Crystal & Symmetry & Case & Method & Remark & Result \\
\hline
baddeleyite-type hafnium oxide & - & Ti interstitial, charge +3, spin 1/2, about C1 symmetry, nucleus: O with 1 Ti at 1.95 Å and 3 Hf at 2.13 to 2.23 Å, 1.95 Å from the atom with the most spin & PBEsol on HSE06 geometries & - & ¹⁷O A$_{iso}$ -0.39 MHz; axial component of the ¹⁷O hyperfine tensor, (A∥ − A$_{iso}$)/2 -6.91 MHz; electric quadrupole interaction constant eQV_zz/h of O-17 -0.70 MHz; spin density integrated over the atom's Voronoi cell 0.050 electrons \\
alpha-quartz SiO2 & P3221 & interstitial Ag, charge 0, spin 1/2, about C2 symmetry, nucleus: O with 2 Si at 1.62 Å, 4.57 Å from the atom with the most spin, mean of 2 alike & HSE & this charge is never the stable one & ¹⁷O A$_{iso}$ -5.11 MHz; axial component of the ¹⁷O hyperfine tensor, (A∥ − A$_{iso}$)/2 -1.03 MHz; electric quadrupole interaction constant eQV_zz/h of O-17 -4.80 MHz; quadrupolar asymmetry parameter η$_{Q}$ 0.33; spin density integrated over the atom's Voronoi cell 0.006 electrons; atomic s spin population ρ$_{s}$ (PAW sphere) 0.001 electrons \\